## Ga$_7$Sb$_5$As$_2$ (space group #160)
GGA-PBEsol results
volume: 26.9 Å³ per atom

## In$_2$Ag$_2$Se$_3$S (space group #6)
HISS results
remark: doubtful
calculated band gap: 0.44 eV

## Ag$_2$MgBaSi (space group #119)
GGA-PBEsol results
elastic constant C33: 70.16 GPa
elastic constant C44: 25.76 GPa
Drude plasma energy (mean over directions): 3.534 eV
Drude plasma energy (in the basal plane): 3.694 eV
Drude plasma energy (along c): 3.191 eV
resistivity times mean free path, ρλ (mean over directions): 23.18 10⁻¹⁶ Ω m²

## Al$_3$AuP$_4$ (space group #156)
HSE results
density of states within about 0.2 eV of the Fermi level: 0.210 states/eV per atom
shear modulus (Hill average): 32.31 GPa
Young's modulus (Hill average): 86.56 GPa
elastic constant C11: 141.1 GPa
elastic constant C12: 63.68 GPa
elastic constant C13: 57.73 GPa

## MnS (manganese monosulfide) (space group #36)
GGA-PBEsol results
net moment: 0.00 μB per atom

## BiLa$_2$ (space group #139)
r²SCAN+rVV10 results
calculated band gap: 0.00 eV

## Ba2STe (space group R-3m), on the lattice of Pb2STe
HSE results
calculated smallest direct gap: 1.935 eV

## AgPdY$_2$ (space group #123)
r²SCAN results
density of states within about 0.2 eV of the Fermi level: 0.716 states/eV per atom
mean Fermi velocity: 5.695 10⁵ m/s
Drude plasma energy (mean over directions): 5.824 eV
Drude plasma energy (in the basal plane): 5.861 eV
Drude plasma energy (along c): 5.749 eV
resistivity times mean free path, ρλ (mean over directions): 9.362 10⁻¹⁶ Ω m²

## AlGaSeS (space group #156)
mTASK results
calculated band gap: 2.60 eV

## Pb$_5$SrTe$_6$ (space group #12), at 4.5 GPa
GGA-PBEsol results
remark: doubtful
mean electronic relative permittivity: 23.57
long-wavelength refractive index (mean over directions): 4.854

## Ni4NbV3 (space group I4/mmm)
HSE results
volume: 12.1 Å³ per atom

## MgTiO$_3$ (magnesium titanium trioxide) (space group #63), lattice fixed to that of MgSiO$_3$
DD-r²SCANH results
calculated band gap: 3.72 eV
expt.: unstrained MgTiO3 (geikielite, R-3): band gap 3.7 eV